Si, rhenium in an interstitial position (Reᵢ), charge -1, spin 1, about Td symmetry by r2SCAN on HSE06 geometries (remark: sensitive to the k-mesh) => N↑ − N↓ summed over all Re atoms 0.50 electrons, N↑ − N↓ summed over all Si atoms 1.50 electrons